[r²SCAN] CdZn2Te3 in C222_1, neutral missing Te atom (next to 2 Cd and 2 Zn), 24-atom supercell, elemental reference states: formation enthalpy = 2.76 eV
[HSE06] In3AlAs2Sb2 in Amm2, neutral Sb on the Al site, 32-atom supercell, elemental reference states (remark: doubtful: it includes the strain energy of another functional's geometry): formation enthalpy = 1.67 eV
[r²SCAN] AgCu5P in P4/mmm, neutral Cu on the P site, 28-atom supercell, elemental reference states: formation enthalpy = 1.41 eV
[HSE06] LaTl5S4 in P-1, neutral O interstitial, 30-atom cell, from the pure elements (remark: doubtful: it includes the strain energy of another functional's geometry): formation enthalpy = -0.11 eV